the gas-phase insertion MoH2(EtCp)2 + SiH2 → MoH(EtCp)2(SiH3) | ωB97X-D3(BJ) | entropy of the singlet transition state for step 2 of 2 relative to the separated reactants at 298 K and 1 bar: -171.8 J/(mol K) | zero-point energy contribution to the transition-state enthalpy relative to the separated reactants (singlet pathway, step 2 of 2): 11.4 kJ mol⁻¹